First-principles data

KLi<sub>3</sub>P in P-3m1; r2SCAN+rVV10; net moment 0.0 μB per atom
C<sub>2</sub>CsInO<sub>6</sub> in C2/c; r2SCAN meta-GGA; net moment 0.0 μB per atom
Ba<sub>2</sub>GeO<sub>6</sub>Sn in Fm-3m; r2SCAN meta-GGA; net moment 0.0 μB per atom
As<sub>2</sub>K<sub>3</sub>O<sub>14</sub>V<sub>3</sub> in P31m; r2SCAN meta-GGA; net moment 0.0 μB per atom
CsInBr2 in P4/mmm; vdW-DF-cx; net moment 0.0 μB per atom
Li2PdH4 in I41/acd; r2SCAN+rVV10; net moment 0.0 μB per atom
AsGeTe<sub>2</sub>Zr<sub>2</sub> in P-4m2; r2SCAN+rVV10; net moment 0.0 μB per atom
Ba<sub>4</sub>KP<sub>3</sub> in I4/mcm; r2SCAN+rVV10; net moment 0.0 μB per atom
LiNa<sub>2</sub>Sn<sub>3</sub> in I4<sub>1</sub>/amd; r2SCAN meta-GGA; net moment 0.0 μB per atom
TbTl<sub>3</sub> in Pm-3m; r2SCAN meta-GGA (remark: 4f moments left out); net moment 0.0 μB per atom
AsS<sub>2</sub>TeY<sub>2</sub> in P-4m2; r2SCAN+rVV10; net moment 0.0 μB per atom
Ba2CaF6 in P-62m; r2SCAN meta-GGA; net moment 0.0 μB per atom